First-principles data

## amorphous SiO₂ surface model (OH coverage = 4.1 nm⁻²), band of the twist of CH2 bonded to C and N (mixed with the umbrella of CH3 bonded to C; the higher in wavenumber of 2 such; one mode per cell) at the reacting site after the step O-H* + SiMe3(NEt2) → O-SiMe2(NEt2)* + CH4, 1.5 nm² cell
rev-vdW-DF2 results
remark: not checked against measurements; one small patch, and a learned potential made the glass; the product may have lower forms
integrated IR absorption intensity per cell, polarised along the surface normal: 0.3 km/mol

## gaseous Ni(CO)3(OH2), name: aquatricarbonylnickel
G0W0@ωB97X-D3(BJ)//ωB97X-D3(BJ) results
remark: not checked against measurements
ionization energy of occupied level 1, counted from the highest, degenerate levels grouped: 7.7 eV
ionization energy of occupied level 2, counted from the highest, degenerate levels grouped: 7.8 eV
ionization energy of occupied level 3, counted from the highest, degenerate levels grouped: 8.5 eV
ionization energy of occupied level 4, counted from the highest, degenerate levels grouped: 13.7 eV
ionization energy of occupied level 5, counted from the highest, degenerate levels grouped: 14.5 eV
ionization energy of occupied level 6, counted from the highest, degenerate levels grouped: 15.5 eV

## one excess Ni atom in hydrogenated a-Si with 10% H, mean over cells' lowest sites
r2SCAN+rVV10 on r2SCAN geometries results
remark: not checked against measurements; a learned potential made the glass
(0/−1) thermodynamic transition level above the valence band edge: 1.10 eV

## amorphous InGaZnO₄ surface model (OH coverage = 6.9 nm⁻²), band of the C-C stretch of CH3 bonded to C (mixed with the O-C stretch of CH2 bonded to C and O; the higher in wavenumber of 2 such; one mode per cell) at the reacting site after the step O-H* + Si(OEt)4 → O-Si(OEt)3* + EtOH, 1.2 nm² cell
rev-vdW-DF2 results
remark: such values missed their lab check in r2SCAN+rVV10; one small patch, and a learned potential made the glass; the product may have lower forms
ν̃_harm: 1055 cm^-1

## SiH₂Cl(ads) on Si-terminated t-WSi₂(112) (O precoverage = 12.9 nm⁻²), 1.24 nm² cell
r2SCAN+rVV10//rev-vdW-DF2 results
remark: the same calculation in rev-vdW-DF2 missed its lab check on clean surfaces; the surface itself rearranges; may include a further rebuilding of the surface
reaction energy to form it from the gases SiH₄, HCl and H₂: -0.99 eV
adsorption energy difference from the bare surface (positive if weaker): 0.82 eV

## elementary step HCOO* + * → CO₂* + H* on Rh(100)
harmonic transition-state theory on optB88-vdW//rev-vdW-DF2 results
remark: the same calculation in rev-vdW-DF2 missed its lab check on barriers
log₁₀ of the forward rate constant kf (s⁻¹) at 200 °C: 6.3
log₁₀ of the forward rate constant kf (s⁻¹) at 300 °C: 7.3
log₁₀ of the forward rate constant kf (s⁻¹) at 400 °C: 8.1
common logarithm of the rate constant of the back reaction in s⁻¹ per site, at 300 °C and unit coverages: 7.4

## the gas-phase oxidative addition Ir(CH2CHCH2)(CO)2 + CH3CH2I → Ir(CH2CHCH2)(C2H5)I(CO)2
ωB97X-D3(BJ) results
activation entropy at 298 K and 1 bar relative to the separated reactants on the singlet surface: -176.8 J/(mol K)
ZPE(TS) − ΣZPE(isolated reactants) for the singlet path: 0.4 kJ/mol

## amorphous In-Zn oxide (In:Zn = 1:5), O atom (neighbours Zn at 1.84 Å (which has 4 O), Zn at 1.98 Å (4 O), Zn at 2.05 Å (5 O), In at 2.16 Å (6 O)), defect-free, quenched sample 3, 1 eV broadening, energy scale calibrated to ZnO's measured peak
r2SCAN with half a core hole results
remark: not checked against measurements; a learned potential made the glass
X-ray absorption cross-section σ at O K-edge peak 1 of 3: 0.81 Mb
cross section at the 2nd of 3 maxima in the O K-edge NEXAFS: 0.91 Mb
photoabsorption cross-section σ at the 3rd of 3 O K-edge peaks: 1.07 Mb

## gaseous TaF5(OMe2), name: (dimethyl ether)pentafluorotantalum
G0W0@ωB97X-D3(BJ)//ωB97X-D3(BJ) results
remark: not checked against measurements
ionization energy of occupied level 1, counted from the highest, degenerate levels grouped: 12.4 eV
ionization energy of occupied level 2, counted from the highest, degenerate levels grouped: 14.0 eV
ionization energy of occupied level 3, counted from the highest, degenerate levels grouped: 14.3 eV
ionization energy of occupied level 4, counted from the highest, degenerate levels grouped: 14.5 eV
ionization energy of occupied level 5, counted from the highest, degenerate levels grouped: 14.7 eV
ionization energy of occupied level 6, counted from the highest, degenerate levels grouped: 15.1 eV

## diamond cubic Si (space group Fd3̄m), S on a lattice site, charge +1, spin 1/2, about Td symmetry, nucleus: Si with 3 Si at 2.34 Å and 1 S at 2.44 Å, with the most spin, mean of 4 alike
DD-PBE0 on HSE06 geometries results
remark: the isotropic part lacks core polarization
isotropic ²⁹Si hyperfine parameter A_iso: -22.6 MHz
anisotropic part b of the silicon-29 hyperfine interaction (where A∥ = a + 2b): -11.5 MHz

## bare ZrN(100), ordered monolayer of the thiol C6H6S (R-SH → RS* + ½ H2, R = phenyl), 3.82 molecules per nm², 2 per cell
rev-vdW-DF2 results
remark: this kind of calculation missed its lab check; such tilts were far too large
mean θ_tilt (tail axis to surface normal): 49 °

## ferroelectric LiTaO₃ (space group R3c), Br incorporated on the O sublattice
hybrid DFT (HSE06) results
remark: an unsure finite-size correction; the host's gap is unsure; this method missed its lab check
(+5/+3) thermodynamic transition level above the valence band edge: 1.29 eV
(+5/+3) thermodynamic transition level below the conduction band edge: 4.14 eV